Formula	Space group	Method	Formation energy [eV/atom]
intermetallic FeAl5	Pmma	r2SCAN meta-GGA	-0.07
intermetallic CaRhIn	P-62m	r2SCAN meta-GGA	-0.59
intermetallic Pd2CuAu	R-3m	r2SCAN meta-GGA	-0.07
C1 Na3 O7 P1 Sr1	P21	r2SCAN meta-GGA	-2.40
Ba4 Bi5 Ge2	P2/m	r2SCAN+rVV10	-0.78
intermetallic CaRh	Cmcm	r2SCAN meta-GGA	-0.35
Sc8SnS4	I4/m	r2SCAN meta-GGA	-1.36
CsKNpF6 (cesium potassium neptunium fluoride)	P-31c	r2SCAN+U	-3.56
Na2Cr2NpS6 (sodium chromium neptunium sulfide)	C2/m	r2SCAN meta-GGA	-1.42
Ba3 Li4 N6 Si2	C2/m	r2SCAN meta-GGA	-0.97
Ca2Ag7Al12	P-6	r2SCAN meta-GGA	-0.12
intermetallic LaMg6In2	P4/mmm	r2SCAN meta-GGA	-0.24